Computed values

crystal	space group	case	theory	result
Ti2CN	#166	+3% equibiaxial strain in (0001), other strain components zero	RPBE	DOS within ~0.2 eV of E_F 0.342 states/eV per atom; average band velocity magnitude at E_F 5.724 10⁵ m/s
Ag2SnF6	#162	-	GGA-PBE	ΔE_f -1.84 eV/atom